At the r2SCAN level, PtNiCo [I4mm] shows a Co–Ni nearest-neighbor distance of 2.47 Å and a Co–Pt nearest-neighbor distance of 2.63 Å. According to r²SCAN+rVV10, Mo2WTe4Se2 [P-6m2] has a W–Se nearest-neighbor distance of 2.57 Å and a Mo–Te nearest-neighbor distance of 2.70 Å.